Calculated properties

trigonal ordered In₀.₅Ga₀.₅Sb(112̄0) [P3m1, no. 156], 6.7-Å-thick slab by HSE06 hybrid DFT => ionization potential (IP) 5.27 eV